Computed values

r2SCAN gives Cu8 Y1 in Immm, No. 71 a formation energy of -0.1 eV per atom. PBEsol predicts that C2 Li1 S2 Ta1 Ti1 Zr1 in R3m, No. 160 has a formation energy of -1.2 eV per atom. HSE06 predicts that wolframite InTaO4 has a formation energy of -2.4 eV per atom. r2SCAN+rVV10 gives Hf4 Te5 Tl1 in P-6m2, No. 187 a formation energy of -0.7 eV per atom. r2SCAN gives Ag2 Hg2 Mg2 Na1 S10 Tl3 in C222, No. 21 a formation energy of -0.6 eV per atom. PBEsol predicts that Al6 W1 in Cmcm, No. 63 has a formation energy of 0.0 eV per atom. r2SCAN+rVV10 predicts that PdP4F12 in I-43m has a formation energy of -2.5 eV per atom. HSE06 gives Bi1 Cs2 O3 Tl1 in P2_13, No. 198 a formation energy of -1.1 eV per atom. r2SCAN+rVV10 predicts that N2 Sc1 Y1 in R-3m, No. 166 has a formation energy of -2.1 eV per atom. r2SCAN+rVV10 gives Al1 Cu1 Ga1 Li1 S4 in P222_1, No. 17 a formation energy of -1.1 eV per atom. r2SCAN+rVV10 predicts that Ba1 Pb2 S3 in Immm, No. 71 has a formation energy of -1.3 eV per atom. r2SCAN+rVV10 gives Se5 Sn1 in C2/m, No. 12 a formation energy of -0.1 eV per atom. r2SCAN gives Mo3 O14 Sb2 in P-1, No. 2 a formation energy of -1.8 eV per atom. r2SCAN predicts that Ba3 Ga10 Ni17 in P-3m1, No. 164 has a formation energy of -0.3 eV per atom. HSE06 predicts that As7 Cu23 Po1 S32 Zn1 in Cm, No. 8 has a formation energy of -0.3 eV per atom. HSE06 predicts that Cs1 La3 P2 Se2 in R-3m, No. 166 has a formation energy of -1.9 eV per atom.